[r²SCAN+rVV10] a shorted capacitor of tetragonal (P4mm) PbTiO3 (001) between Cu(001) electrodes, 16 cation planes thick, ending in TiO2 below and PbO above, fcc Cu strained to fit the film, abrupt single-domain model, polarized toward the top interface, planes counted from the interface that the polarization points away from (remark: not checked against measurements; the electrode is strained by up to 8.7%): N(EF) in cation plane 13 = 0.0018 per eV per cation, N(EF) in cation plane 14 = 0.0056 per eV per cation, N(EF) in cation plane 15 = 0.033 per eV per cation, N(EF) in cation plane 16 = 0.19 per eV per cation
[r²SCAN+rVV10] tetragonal (P4mm) KNbO3(001) sandwiched between short-circuited Fe(001) electrodes, KO-ended film 17 cation planes thick, bcc Fe electrodes in-plane matched to the film, abrupt single-domain, plane numbering increasing along P (remark: not checked against measurements): N(EF) in cation plane 13 = 0.0015 per eV per cation, N(EF) in cation plane 14 = 0.14 per eV per cation, N(EF) in cation plane 15 = 0.0039 per eV per cation, N(EF) in cation plane 16 = 0.47 per eV per cation, N(EF) in cation plane 17 = 0.016 per eV per cation